DFT-LDA gives NaGeP in P3m1, #156 a theoretical bandgap energy of 0.53 eV. r2SCAN meta-GGA predicts that ordered NiGe0.5Si0.5 in Pmn21, #31 has an EPC constant λ of 0.233 and an electronic MFP λe (T = 300 K) of 13.01 nm. r2SCAN meta-GGA gives NbSi4C5 in P3m1 a theoretical density of 3.953 g cm⁻³, a mean nearest-neighbour (NN) spacing of 1.911 angstrom, a cell parameter a of 3.134 angstrom, a c lattice constant of 13.10 angstrom and a mean Nb-site bond distance (CN = 4) of 2.070 angstrom. MACE-MPA-0 (machine-learned potential) gives CuAgCdSnS4 in I-4, #82 a ΔEf of -0.39 eV/atom. rSCAN predicts that Ba2As in Fm-3m, #225 has a ΔEf of -1.06 eV/atom. HSE06 hybrid DFT predicts that Ba2CaS3 in P-3m1 has a theoretical min. direct gap of 3.446 eV. r2SCAN meta-GGA gives HfZrTaCu in I4/mmm, #139 a theoretical bandgap energy of 0.00 eV. r2SCAN meta-GGA gives SnPbSi2O8 in P2/m, #10 a ΔEf of -2.00 eV/atom. DFT-LDA predicts that TiNbGe2As2 in P4mm, #99 has a density of states N(E) averaged over approximately EF ± 0.4 eV of 0.301 states/eV per atom. r2SCAN meta-GGA predicts that Zn4S2SeTe in P3m1, #156 has a me* of 0.16 m_e. LDA (VWN) predicts that TiCo5 in Cmmm, #65 (lattice parameters set to TiIr5 values) (remark: doubtful) has a density of states N(E) averaged over approximately EF ± 0.2 eV of 1.300 states/eV per atom, a spin polarization ratio near the Fermi energy of -66.73 % and a largest single-site spin moment (m_max) of 1.661 Bohr magnetons. HSE06 hybrid DFT gives KLiCu2Br4 in I222, #23 (under uniaxial strain of -0.5% in the [010] direction) a theoretical bandgap energy of 3.43 eV. DFT (PBEsol) gives Be3MgSeTe3 in R3m, #160 a lowest optical phonon frequency at Γ (imaginary shown as negative) of 34.81 1/cm. PBEsol+SOC predicts that Pt2B in P63/mmc (+0.75% biaxial strain in the (0001) plane) has a density of states N(E) averaged over approximately EF ± 0.2 eV of 0.572 states/eV per atom. DFT (PBEsol) predicts that VW4 in R-3m, #166 has a ρ(300 K) of 4.2 micro-ohm cm. HSEsol gives ordered CdS0.25Se0.75 in R3m, #160 a theoretical bandgap energy of 1.40 eV. DFT-LDA gives ordered Cs1.5Li1.5Sb in R-3m, #166 a lowest optical phonon frequency at Γ (imaginary shown as negative) of 33.94 1/cm, an average high-frequency dielectric constant of 6.511 and an orientationally averaged refractive index in the long-wavelength limit of 2.552. PET-OMat-S (machine-learned potential) gives In2GaAl2Sb5 in Imm2 a lowest optical phonon frequency at Γ (imaginary shown as negative) of 37.94 1/cm. PBEsol on HSE06 bands with spin–orbit coupling gives B3As2Sb in I-4m2, #119 (-1% (001) biaxial strain) an electron mobility averaged over all directions at room temperature of 1208 cm²/Vs, a directionally averaged electron mobility in the plane of the applied strain at room temperature of 952.8 cm²/Vs, an out-of-plane component of the electron mobility μn under in-plane strain (300 K) of 1718 cm²/Vs, a μh (300 K, directional average) of 5875 cm²/Vs, a mean in-plane hole mobility at room temperature (plane of strain) of 5485 cm²/Vs and a component of the hole mobility tensor normal to the strained plane at room temperature of 6656 cm²/Vs. r2SCAN meta-GGA gives Mg2Zn2CdS5 in Cm, #8 a static dielectric constant κ of 7.7. DFT (PBEsol) predicts that Cs2SnBrCl3I2 in Fmm2, #42 (+1% (100) biaxial strain) has a strain energy of 0.287 meV per atom and a mean in-plane stress σ∥ (positive = tensile) of 0.125 GPa. DD-r²SCANH+SOC predicts that Y4O4I3Br in Cm, #8 has a theoretical bandgap energy of 5.05 eV. r2SCAN meta-GGA gives Cu2TiP2 in P-3m1, #164 a B0 of 139 GPa. DFT (PBEsol) gives In4SnGe3Bi4 in Cm a theoretical bandgap energy of 0.00 eV.